r²SCAN run on Ca3Pt4Si2 (C2/m) finished: cell length a = 10.62 Å, unit-cell parameter b = 4.251 Å, c-axis lattice parameter = 8.371 Å
GGA-PBEsol run on (100)-oriented ramsdellite-type titanium(IV) oxide surface, 9.4 Å film finished: calculated band-gap energy = 2.9 eV [experiment: bulk TiO2 (anatase, I41/amd): band gap 3.2 eV]
HSE run on La4Ge3 (I-43d), La_i⁰ center, 28-atom cell (remark: doubtful) finished: electronic density of states near the Fermi level (within about 0.4 eV) = 0.451 states/eV per atom
r²SCAN+rVV10+SOC run on GaAlAs2 (P-3m1) finished: electronic density of states near the Fermi level (within about 0.2 eV) = 0.315 states/eV per atom, Fermi velocity averaged over the Fermi surface = 6.945 10⁵ m/s